Q: What does GGA-PBE give for Cu2 Ni1 S8 Ti3 [R-3m] ((0001) plane strained biaxially by +1.6%, remaining dimensions unchanged)?
A: The magnetic moment per atom is 0.12 μ_B/atom.